Calculated properties

gas-phase reaction SnMe3(Me-amd) → SnMe3 + Me-amd, Me-amd: N,N'-dimethylacetamidinato by PBE0-D3(BJ) => minimum Sn-N distance to the leaving ligand in the reactant 2.102 Å, d$_{max}$(Sn-N) to the leaving ligand in the reactant 2.619 Å, Wiberg-Mayer bond order to the leaving group (total) 0.80, Σq_Bader over the atoms of the leaving ligand, reactant state -0.60 e, vertical electronic dissociation energy (unrelaxed fragments) 335 kJ mol⁻¹